Simulation summary

When gaseous Ni(CO)4 (name: tetracarbonylnickel) is calculated with ωB97X-D3(BJ), the zero-point energy is 0.867 eV.

We ran GGA-PBEsol on HfO₂ (polar orthorhombic Pca2₁) doped with Y on 6.25% of the cation sublattice and charge-balanced by vacancies on 1.56% of O sites ((001) thin film under -1% biaxial strain, one quasirandom Hf₃₀Y₂O₆₃ supercell) (remark: not checked against measurements) and found that its lattice constant a is 5.189 Å, its lattice constant b is 4.983 Å and its lattice constant c is 5.105 Å.

We ran r2SCAN + transition-state theory with r2SCAN vibrations on PdSi [Pnma] (Si excess of 0.2 at.%) (remark: this method missed its lab check on diffusion in compounds; a lower path may exist) and found that its Arrhenius activation energy at 300 °C of the net-transport (not tracer) diffusivity of whole formula units (along b) is 1.65 eV, its log10 of the net-transport (not tracer) diffusivity of whole formula units in cm²/s at 100 °C (along b) is -27.0, its log10 of the net-transport (not tracer) diffusivity of whole formula units in cm²/s at 300 °C (along b) is -19.2, its log10 of the net-transport (not tracer) diffusivity of whole formula units in cm²/s at 400 °C (along b) is -17.0, its prefactor of the net-transport (not tracer) diffusivity of whole formula units (along b) is 2e-05 cm²/s and its activation volume of the net-transport (not tracer) diffusivity of whole formula units (along b) is 0.48 atomic volumes.

We ran PBEsol on HSE06 geometries on a lattice vacancy adjacent to a substitutional N impurity in Si-I (charge 0, spin 1/2, about Cs symmetry, nucleus: Si with 3 Si at 2.33 to 2.34 Å, with the most spin) and found that its net spin on the atom (in its Voronoi cell) is 0.400 electrons.

When the gas-phase dissociative ionization e⁻ + SiH3(OEt) → SiH2(OEt)⁺ + H + 2 e⁻ is calculated with r2SCAN-D4//ωB97X-D3(BJ) (remark: not checked against measurements), the thermochemical threshold energy at 0 K is 10.76 eV.

We ran transition-state theory on HSE06-D3(BJ)//r2SCAN+rVV10 on HfCl4 adsorbed on a full inhibitor layer of butylphosphonic acid (bound by BuPO3H2 + OH* → PC4H10O3* + H2O; 5.6 per nm²) on Cu native-oxide surrogate, Cu₂O(100) with 5.6 bridging OH per square nanometer (10 Pa gas pressure, 1.43 nm² cell) (remark: not checked against measurements; with estimated vibrations) and found that its log10 of the equilibrium fractional coverage by the intact molecule, ignoring reactions (250 °C) is -9.9.

When an O atom (bonded to H and C) of gaseous 1-methoxy-2-methyl-2-propanol (Hmmp) (isolated molecule) is calculated with r2SCAN ΔSCF on r2SCAN+rVV10 geometries, the core-level O 1s binding energy (from the vacuum level, calibrated to one measured line) is 538.05 eV, the core-level O 1s binding-energy shift (relative to O bonded to 2 H in gaseous H2O) is -1.85 eV, the initial-state part of the O 1s shift (relative to O bonded to 2 H in gaseous H2O) is -0.46 eV and the final-state (screening) part of the O 1s shift (relative to O bonded to 2 H in gaseous H2O) is -1.39 eV.

We ran r2SCAN+rVV10 on ZnEt2 adsorbed on bare wurtzite ZnO(10-10) (not dissociated, surface concentration 0.54E14 cm-2) (remark: at best metastable, as a reacted form is lower in r2SCAN+rVV10) and found that its deformation energy of the surface is 0.58 eV, its deformation energy of the adsorbate is 1.29 eV, its interaction energy of the deformed adsorbate and surface is -3.65 eV and its nonlocal dispersion term of the adsorption energy is -0.47 eV.